Calculated properties

CuCdGaS3 (I-42d), light: lamp, lifetime: 1, gap: HSE06, bands: semilocal | a photovoltaic cell's simulation (drift-diffusion, with HSE06's gap and AMSET on r2SCAN's bands) | PCE under the lamp 21.5 % | open-circuit voltage under lamp illumination 0.94 V | I_sc per watt of incident lamp light 292 mA/W | FF under lamp light 78 %
HgCs2Se2 (Pbam) | a photovoltaic cell's simulation (drift-diffusion, with HSE06's gap and AMSET on r2SCAN's bands) | PCE under the lamp 0.103 % | FF under lamp light 50 % | I_sc per watt of incident lamp light 1 mA/W | open-circuit voltage under lamp illumination 1.43 V
BaNiO2 (Cmcm) | a photovoltaic cell's simulation (drift-diffusion, with HSE06's gap and AMSET on r2SCAN+U's bands) | PCE under the lamp 0.741 % | FF under lamp light 77 % | I_sc per watt of incident lamp light 7 mA/W | open-circuit voltage under lamp illumination 1.47 V
CdMgTe2 (P-4m2) | a photovoltaic cell's simulation (drift-diffusion, with HSE06's gap and AMSET on r2SCAN's bands) | PCE under the lamp 16.68 % | FF under lamp light 81 % | I_sc per watt of incident lamp light 185 mA/W | open-circuit voltage under lamp illumination 1.11 V
Be2ZnTe3 (Imm2), light: lamp, lifetime: 1, gap: HSE06, bands: semilocal | a photovoltaic cell's simulation (drift-diffusion, with HSE06's gap and AMSET on r2SCAN's bands) | PCE under the lamp 0.256 % | open-circuit voltage under lamp illumination 1.15 V | I_sc per watt of incident lamp light 3 mA/W | FF under lamp light 75 %
ErZnAsO (P4/nmm) | a photovoltaic cell's simulation (drift-diffusion, with HSE06's gap and AMSET on r2SCAN's bands) | PCE under the lamp 4.67 % | FF under lamp light 72 % | I_sc per watt of incident lamp light 95 mA/W | open-circuit voltage under lamp illumination 0.68 V
RuSi4P4 (P1) | a photovoltaic cell's simulation (drift-diffusion, with HSE06's gap and AMSET on r2SCAN's bands) | PCE under the lamp 4.65 % | FF under lamp light 80 % | I_sc per watt of incident lamp light 53 mA/W | open-circuit voltage under lamp illumination 1.09 V
GaCa3As3 (Pnma) | a photovoltaic cell's simulation (drift-diffusion, with HSE06's gap and AMSET on r2SCAN's bands) | PCE under the lamp 1.23 % | FF under lamp light 39 % | I_sc per watt of incident lamp light 307 mA/W | open-circuit voltage under lamp illumination 0.10 V
BeAg2SiTe4 (I-4), light: lamp, lifetime: 1, gap: G0W0, bands: semilocal | a photovoltaic cell's simulation (drift-diffusion, with G0W0's gap and AMSET on r2SCAN's bands) | PCE under the lamp 19.74 % | open-circuit voltage under lamp illumination 0.76 V | I_sc per watt of incident lamp light 344 mA/W | FF under lamp light 75 %
GaInTeS2 (Cmc21) | a photovoltaic cell's simulation (drift-diffusion, with HSE06's gap and AMSET on r2SCAN's bands) | PCE under the lamp 13.86 % | FF under lamp light 78 % | I_sc per watt of incident lamp light 197 mA/W | open-circuit voltage under lamp illumination 0.90 V
Cd3Te2S (Imm2), light: lamp, lifetime: 1, gap: HSE06, bands: semilocal | a photovoltaic cell's simulation (drift-diffusion, with HSE06's gap and AMSET on r2SCAN's bands) | PCE under the lamp 14.4 % | open-circuit voltage under lamp illumination 0.45 V | I_sc per watt of incident lamp light 466 mA/W | FF under lamp light 68 %
GaInCu2Te4 (I-4) | a photovoltaic cell's simulation (drift-diffusion, with HSE06's gap and AMSET on r2SCAN's bands) | PCE under the lamp 7.56 % | FF under lamp light 59 % | I_sc per watt of incident lamp light 438 mA/W | open-circuit voltage under lamp illumination 0.29 V
IrAsTe (P213) | a photovoltaic cell's simulation (drift-diffusion, with HSE06's gap and AMSET on r2SCAN's bands) | PCE under the lamp 8.7 % | FF under lamp light 69 % | I_sc per watt of incident lamp light 274 mA/W | open-circuit voltage under lamp illumination 0.46 V
K2SiAs2 (Ibam), light: lamp, lifetime: 1, gap: HSE06, bands: semilocal, electron mobility: 500, hole mobility: 500 | a photovoltaic cell's simulation (drift-diffusion from r2SCAN and HSE06, with an input set by hand) (remark: with an input set by hand) | PCE under the lamp 7.57 % | open-circuit voltage under lamp illumination 0.61 V | I_sc per watt of incident lamp light 171 mA/W | FF under lamp light 73 %
ZnBeSi2P4 (I-4) | a photovoltaic cell's simulation (drift-diffusion, with HSE06's gap and AMSET on r2SCAN's bands) | PCE under the lamp 8.7 % | FF under lamp light 76 % | I_sc per watt of incident lamp light 140 mA/W | open-circuit voltage under lamp illumination 0.82 V
Cd2Hg2MgTe5 (I-4m2), light: lamp, lifetime: 1, gap: HSE06, bands: semilocal | a photovoltaic cell's simulation (drift-diffusion, with HSE06's gap and AMSET on r2SCAN's bands) | PCE under the lamp 2.88 % | open-circuit voltage under lamp illumination 0.16 V | I_sc per watt of incident lamp light 388 mA/W | FF under lamp light 46 %
Cd2OS (Pna21), light: lamp, lifetime: 1, gap: HSE06, bands: semilocal, shift: 0.43 | a photovoltaic cell's simulation (drift-diffusion from r2SCAN+U and HSE06, with an input set by hand) (remark: with an input set by hand) | PCE under the lamp 16.0 % | open-circuit voltage under lamp illumination 1.09 V | I_sc per watt of incident lamp light 185 mA/W | FF under lamp light 79 %
Al4ZnAs4Se (R3m) | a photovoltaic cell's simulation (drift-diffusion, with HSE06's gap and AMSET on r2SCAN's bands) | PCE under the lamp 4.27 % | FF under lamp light 78 % | I_sc per watt of incident lamp light 58 mA/W | open-circuit voltage under lamp illumination 0.94 V
ZnCd2Se3 (Cmc21), light: lamp, lifetime: 1, gap: HSE06, bands: semilocal | a photovoltaic cell's simulation (drift-diffusion, with HSE06's gap and AMSET on r2SCAN's bands) | PCE under the lamp 28.5 % | open-circuit voltage under lamp illumination 0.82 V | I_sc per watt of incident lamp light 447 mA/W | FF under lamp light 78 %
CdGaSbTe (Pmn21), light: lamp, lifetime: 1, gap: HSE06, bands: semilocal | a photovoltaic cell's simulation (drift-diffusion, with HSE06's gap and AMSET on r2SCAN's bands) | PCE under the lamp 0.789 % | open-circuit voltage under lamp illumination 0.06 V | I_sc per watt of incident lamp light 443 mA/W | FF under lamp light 32 %
AlGaTeS2 (Cmc21) | a photovoltaic cell's simulation (drift-diffusion, with HSE06's gap and AMSET on r2SCAN's bands) | PCE under the lamp 7.05 % | FF under lamp light 80 % | I_sc per watt of incident lamp light 87 mA/W | open-circuit voltage under lamp illumination 1.01 V
ilmenite-type TiSnO3 (R-3) | a photovoltaic cell's simulation (drift-diffusion, with HSE06's gap and AMSET on r2SCAN's bands) | PCE under the lamp 5.97 % | FF under lamp light 73 % | I_sc per watt of incident lamp light 132 mA/W | open-circuit voltage under lamp illumination 0.62 V
chalcopyrite BeSiAs2 (I-42d) | a photovoltaic cell's simulation (drift-diffusion, with HSE06's gap and AMSET on r2SCAN's bands) | PCE under the lamp 1.11 % | FF under lamp light 66 % | I_sc per watt of incident lamp light 40 mA/W | open-circuit voltage under lamp illumination 0.42 V